HSE06-D3(BJ)//r2SCAN+rVV10 run on amorphous Ta2O5 with an areal OH density of 4.7 groups/nm², reaction O-H* + Zr(NMe2)4 → O-Zr(NMe2)3* + HNMe2 (first ligand exchange), 1.27 nm² cell (remark: r2SCAN+rVV10 missed its lab check on barriers; a barrierless path may exist; a lower path may exist; one patch of a glass that a learned potential made) finished: transition-state energy relative to the adsorbed state = 0.08 eV, ETS relative to separated reactants = -1.63 eV, barrier for the back reaction of the adsorbed products = 0.56 eV
HSE06-D3(BJ)//r2SCAN+rVV10 run on amorphous SiO2 slab terminated with OH at an areal density of 4.1 nm⁻², etch step (*O)2Si(OH)2 + HF(g) → (*O)SiF(OH)2 + *OH (HF breaking the Si-O back bond; once the site has reacted with 1 H2O), at the Si that starts bonded to O at 1.61, O at 1.63, O at 1.63 and O at 1.63 Å, whose 1.63 Å bond breaks, 1.45 nm² cell (remark: r2SCAN+rVV10 missed its lab check on barriers; one patch of a glass that a learned potential made; one site of one small amorphous model; the surface is metastable, as it has a lower form) finished: intrinsic activation barrier (referenced to the adsorbed reactants) = 1.35 eV, TS energy relative to isolated reactants = 0.79 eV, reverse activation barrier = 1.12 eV
HSE06-D3(BJ)//r2SCAN+rVV10 with a CCSD(T) cluster correction run on hydrogen-terminated silicon (110) with one Si-H bond per top-layer atom, etch step (*Si)(*SiH)SiF2 + HCl(g) → (*Si)SiClF2 + *SiH2 (HCl breaking the Si-Si chain bond; once the site has reacted with 1 HF), 1.25 nm² cell (remark: r2SCAN+rVV10 missed its lab check on barriers) finished: intrinsic activation barrier (referenced to the adsorbed reactants) = 1.69 eV, TS energy relative to isolated reactants = 1.49 eV, reverse activation barrier = 1.43 eV
rev-vdW-DF2//r2SCAN+rVV10 run on bare Co(0001), reaction MoOCl4 → MoOCl3* + Cl* (dissociative adsorption), 0.84 nm² cell (remark: r2SCAN+rVV10 missed its lab check on barriers; a lower path may exist) finished: transition-state energy relative to the adsorbed state = -0.01 eV, ETS relative to separated reactants = -3.50 eV, barrier for the reverse reaction = 0.38 eV, energetic span δE, max(Ej − Ei) with state j after state i = 0.00 eV
r2SCAN+rVV10 run on a-Al2O3 slab with 7.2 surface OH per nm², reaction [C2H5O]* + Mo(PhEt)2 → [C2H5O]Mo(PhEt)* + PhEt (Mo(PhEt)2 = bis(ethylbenzene)molybdenum) at a full inhibitor layer of ethanol (bound by EtOH + OH* → C2H5O* + H2O; 5.4 per nm²), 1.11 nm² cell (remark: not checked against measurements; an unconfirmed saddle; crowded by its periodic images; one patch of a glass that a learned potential made; the slab has a lower form) finished: ΔE‡ (from the adsorbed state) = 2.75 eV
r2SCAN+rVV10 run on clean Rh(111) surface, etch step ClF3(g) → Cl (on 3 Rh) + 2 F (each on 1 Rh) + F (on 3 Rh) (ClF3 breaking its Cl-F bond), 0.99 nm² cell (remark: not checked against measurements; no saddle was found; r2SCAN+rVV10's magnetism here may be an artefact) finished: activation energy from the initial state = 0.00 eV
r2SCAN on r2SCAN+rVV10 geometries run on Y2Si2O7 (amorphous), reaction Si-O + H2O → Si-OH + H-O of one molecule with one Si-O bond, at one 1.7 Å bond picked for a low product, with the attacked Si bonded to 4 O, and the leaving O to 2 Si and 1 Y at angles of 128° and 139° to the bond (remark: barely checked against measurements; a learned potential made the glass; other bonds change too; probably about 0.2 eV too low, to judge by coupled cluster on molecules; the search is unsure in glasses with a metal; the highest of 3 saddles; the H passes by way of another atom; includes the molecule's move from another atom, where it may react more easily) finished: transition-state energy above the molecule's lowest state beside the bond = 1.52 eV
ωB97M-V//r2SCAN+rVV10 run on hydroxylated wurtzite ZnO(0001), with 5.6 bridging OH per nm², reaction OH* + EtSH → SEt* + H2O (surface group's replacement), 1.08 nm² cell (remark: not checked against measurements; a higher saddle may lie on the way; the polar slab has an unscreened field; the product isn't quite the equation's; the saddle covers only a later part of the step) finished: activation energy from the start of the reaction path = 0.15 eV, ETS relative to separated reactants = -1.61 eV, barrier for the back reaction of the adsorbed products = 0.03 eV, overall reaction barrier, maximum energy rise from any state to a subsequent state, including product desorption = 1.10 eV